Q: What does PBEsol give for PdPtSe4 [P2_1/c]?
A: The Pd–neighbour distance averaged over the 6 closest atoms is 2.557 angstrom and the Pt–neighbour distance averaged over the 6 closest atoms is 2.534 angstrom.

Task: estimate the PBE result for Pd5Pt3Ge4Si4 [Cm].
Answer: Pd–neighbour distance averaged over the 6 closest atoms 2.574 angstrom and Pt–neighbour distance averaged over the 6 closest atoms 2.568 angstrom

Task: estimate the PBEsol result for Cu5PdP2As2 [Fmm2].
Answer: Pd–neighbour distance averaged over the 6 closest atoms 2.515 angstrom